DFT results

crystal	system	functional	remark	result
an As vacancy near the interface of Al2O3 on In-terminated InAs(001)	2.0 Å into the InAs from interface 1, the upper cation-terminated (001) face of InAs against Al2O3	r²SCAN	one site in one model; one charge is only metastable; includes a wider rearrangement of the stack; the defect moves or rebonds away from this site; the same calculation in HSE06 missed its lab check	transition level above valence band of InAs (0/-1) 0.73 eV; transition level above valence band of InAs (-1/-2) 1.58 eV; transition level above valence band of InAs (-1/-3) 1.24 eV
As on In's site near the interface of HfO2 on In-terminated InAs(001)	0.9 Å into the InAs from interface 2, the lower cation-terminated (001) face of InAs against HfO2, at a site bonded to 2 As + 2 O	r²SCAN	one site in one model; one charge is only metastable; the same calculation in HSE06 missed its lab check	transition level above valence band of InAs (+2/+1) 0.54 eV; transition level above valence band of InAs (+2/0) 0.37 eV; transition level above valence band of InAs (+1/0) 0.20 eV